Computed values

O-site vacancy in 5:1 In:Sb amorphous oxide (cation atomic ratio) (no. of sampled sites that can trap electrons: 10, Fermi level position: CBM) was studied in HSE06 (relaxed in HSE06) (remark: a learned potential made the glass; not checked against measurements), where its proportion of sites with a stable charge of +2 equals 90 % and its proportion of sites with a stable charge of 0 equals 10 %.
Within PBEsol (partly with r2SCAN force constants) + T-matrix and Boltzmann transport, Mn on Ge's site in diamond-cubic Ge [Fd-3m] (neutral, 3 unpaired electrons) (remark: the same calculation in r2SCAN missed its lab check; leaves out scattering by the defect's spin or reorientation; from a small supercell, whose images affect the defect strongly; the host's gap nearly or wholly closes in this functional) is found to have a concentration of defects at which the phonon thermal conductivity at 300 K falls by 10% of 3.8e+18 cm^-3 and a concentration of defects at which the phonon thermal conductivity at 300 K falls by 50% of 8.3e+19 cm^-3.
The removal of one surface atom as IrF3(g) on F/O/Ir(111) with θ_O = 0.25 ML (fcc, 2×2) and 11.8 F nm⁻² (in-plane supercell area: 1.02 nm2) was studied in RPBE//r2SCAN+rVV10 (remark: not checked against measurements; a rebuilt layer, which a real surface needn't reach; an upper bound; r2SCAN+rVV10's magnetism here may be an artefact), where its E_rem, lowest value among the sites found, any ligands sourced from the surface equals 2.27 eV.
Na on Zn's site next to a vacancy of O in wurtzite ZnO [P63mc] (charge 0, spin 1/2, about Cs symmetry, nucleus: O with 4 Zn at 1.93 to 2.01 Å, 3.24 Å from the atom with the most spin, mean of 2 alike) was studied in DD-PBE0 on HSE06 geometries (remark: this charge is never the stable one), where its ¹⁷O isotropic hyperfine coupling constant equals -23.0 MHz, its ¹⁷O anisotropic HFCC A_aniso (A∥ = A_iso + 2A_aniso) equals -4.65 MHz, its ¹⁷O quadrupole coupling constant equals -0.74 MHz and its spin density integrated over the atom's Voronoi cell equals 0.030 electrons.
HfO2:(Y,V) in the polar Pca2₁ phase, on 9.38% and 9.38% of cation sites respectively (stress-free, one SQS (Hf26Y3V3O64), homogeneous switching, polar layers become spacers and spacers become polar) was studied in r2SCAN (remark: not checked against measurements), where its E_reversed − E_initial (dopants fixed in place) equals 13.6 meV per formula unit and its Psp (half the switching charge along c) equals 34.7 μC/cm².
Within transition-state theory on RPBE with r2SCAN+rVV10's prefactor, a single Ag adatom at an A step (with a square microfacet) of Au(111) (remark: the same calculation in r2SCAN+rVV10 missed its lab check on barriers; the prefactor is assumed, and may be tenfold off) is found to have a push-out rate per path for descending the step at 25 °C of 5.2e+07 s⁻¹, a push-out rate per path for descending the step at 100 °C of 4e+08 s⁻¹, a push-out rate per path for descending the step at 250 °C of 4e+09 s⁻¹ and a push-out rate per path for descending the step at 400 °C of 1.4e+10 s⁻¹.
Within DD-r2SCAN, a complex of P on the In site and C at the P position in zinc-blende indium(III) phosphide (lowest-energy configuration for each charge state) is found to have a charge-state transition level (0/1−) referenced to the VBM of 1.35 eV, a shift per unit pressure of the (0/-1) defect level measured from the valence band edge, ET − EV of 57 meV/GPa and a pressure coefficient of EC − ε(0/-1) of 31 meV/GPa.
Within transition-state theory on HSE06-D3(BJ)//r2SCAN+rVV10 with a CCSD(T) cluster correction, the reaction Si-H* + SiH2Me2 → Si-SiHMe2* + H2 (ligand exchange on a hydrogen-ended surface) on H-terminated Si(100)-(2×1) with one H per dimer atom (computational cell spanning 1.18 nm^2) (remark: not checked against measurements) is found to have a base-10 logarithm of the forward reaction rate (s⁻¹ per vacant site) for the gaseous reactant at 1 Torr and 100 °C of -28.7, a base-10 logarithm of the forward reaction rate (s⁻¹ per vacant site) for the gaseous reactant at 1 Torr and 200 °C of -22.1, a base-10 logarithm of the forward reaction rate (s⁻¹ per vacant site) for the gaseous reactant at 1 Torr and 300 °C of -17.8, a base-10 logarithm of the forward reaction rate (s⁻¹ per vacant site) for the gaseous reactant at 1 Torr and 400 °C of -14.7, a log10 k for the surface reaction of the adsorbed reactant (k in s⁻¹, 100 °C) of -22.1 and a log10 k for the surface reaction of the adsorbed reactant (k in s⁻¹, 200 °C) of -14.7.
Within r2SCAN, substitutional F on the O site in amorphous In-Ga-O (In:Ga = 3:1) (O site with Ga–O = 1.82 Å and In–O = 2.23, 2.24 Å before defect formation) (remark: a learned potential made the glass; not checked against measurements; one site in one model) is found to have a Fermi level, counted upwards from the conduction band minimum, at which the ion takes two electrons and parts into a neutral O vacancy and a distant ion (charge +1) of 1.07 eV.
Within r2SCAN, a complex of P at the Si position and P at the Si position in beta-trisilicon tetranitride (N↑ − N↓ equivalent to 0 μB at q = 0 and 1 μB at q = -1) (remark: it has rearranged away from the named sites; one charge is never the lowest (negative U); this method missed its lab check) is found to have a charge-state transition level (0/1−) referenced to the VBM of 4.12 eV and a charge-state transition level (0/1−) under the CBM of 0.87 eV.
Within r2SCAN, vanadium at the Zn position in zinc-blende ZnS [#216] (lowest-energy configuration for each charge state) (remark: not checked against measurements) is found to have an algebraically smallest eigenvalue of Pij, the elastic dipole tensor, in the 0 charge state (positive if the crystal expands) of 1.4 eV, an intermediate principal elastic dipole component, charge 0 (sign convention: positive = expansive) of 1.4 eV and a highest principal component of the elastic dipole tensor, P_max (charge state 0, positive for expansion of the host) of 4.1 eV.
ZrO2:(La,V) in the polar Pca2₁ phase, on 9.38% and 9.38% of cation sites respectively (stress-free, one SQS (Zr26La3V3O64), homogeneous switching, polar layers become spacers and spacers become polar) was studied in LDA (remark: not checked against measurements; the polar phase is strongly distorted), where its polarization switching barrier equals 31.3 meV per formula unit, its E_reversed − E_initial (dopants fixed in place) equals 9.4 meV per formula unit and its Psp (half the switching charge along c) equals 46.9 μC/cm².
A complex of an O vacancy and Ba at the Hf position in baddeleyite-type hafnium dioxide (O site surrounded by 3 Hf atoms averaging 2.08 Å away, m_tot(q = +2) = 0 μB, m_tot(q = +1) = 1 μB) was studied in HISS (remark: one charge is never the lowest (negative U); one vibration describes it poorly; the carrier changes its orbital on the way; the host also self-traps holes; from an extrapolated curve; such barriers missed their lab check, and real ones can be far lower), where its Marcus barrier height for hole trapping at the defect with charge +1 equals 0.31 eV.
B1-phase AlN with Be occupying 25% and Hf occupying 25% of cation sites (zero stress, one Al24Be12Hf12N48 special quasirandom structure (SQS)) was studied in r2SCAN (remark: the same calculation in r2SCAN+rVV10 missed its lab check), where its energy relative to the wurtzite phase equals 224.9 meV per formula unit.
Within r2SCAN+rVV10//rev-vdW-DF2, Al(N(CH3)2)3(a) + ZrF4(a) → Al(N(CH3)2)3F(a) + ZrF3(a) on Al-terminated D023-ZrAl3 (110) (remark: the same calculation in rev-vdW-DF2 missed its lab check) is found to have an activation energy Ea (reference: reactants adsorbed separately) of 1.70 eV.
Mo at the Mg position in cubic ordered Mg0.25Zn0.75Se [#215] (alloy with an ordered atomic arrangement) was studied in HSE06, where its r_min(Mo–Se), charge state q = +2 equals 2.42 Å, its displacement of Mo from the lattice site in charge state +2 equals 0.02 Å, its r_min(Mo–Se), charge state q = +1 equals 2.50 Å, its displacement of Mo from the lattice site in charge state +1 equals 0.16 Å, its r_min(Mo–Se), charge state q = -1 equals 2.62 Å and its displacement of Mo from the lattice site in charge state -1 equals 0.07 Å.